Calculated properties

- (110)-oriented TiS₂ surface (#122), t_film = 9.6 Å: DFT-r2SCAN (remark: doubtful: it includes the strain energy of another functional's geometry) specific surface energy 0.1 J/m²
- (001)-oriented Co₂GeSi surface (#4), t_film = 9.0 Å: DFT-PBE (remark: doubtful: it includes the strain energy of another functional's geometry) specific surface energy 1.7 J/m²